Simulation summary

Within ωB97X-D3(BJ), the product complex of the gas-phase protolysis Ni(CH2CHCH2)Cp + PH3 → Ni(PH2)Cp + CH3CHCH2 (singlet state) is found to have a length of the Ni–C bond that is cleaved in the reaction of 2.00 angstrom, a Mayer bond order of the reaction's scissile Ni–C bond of 1.27, a length of the H–P bond that is cleaved in the reaction of 4.97 angstrom, a Mayer bond order of the reaction's scissile H–P bond of 0.00, a r(Ni–P) for the bond made in the reaction of 2.20 angstrom and a MBO(Ni–P) for the bond formed during the reaction of 0.96. the transition state of the gas-phase ligand exchange Ni(EtCp)2 + AlCl3 → Ni(EtCp)Cl + Al(EtCp)Cl2 (triplet pathway, step 1 of 2) was studied in ωB97X-D3(BJ), where its length of the Ni–C bond that is cleaved in the reaction equals 2.15 angstrom, its Mayer bond order of the reaction's scissile Ni–C bond equals 1.08, its length of the Al–Cl bond that is cleaved in the reaction equals 2.14 angstrom, its Mayer bond order of the reaction's scissile Al–Cl bond equals 1.03, its r(Ni–Cl) for the bond made in the reaction equals 3.09 angstrom and its MBO(Ni–Cl) for the bond formed during the reaction equals 0.12.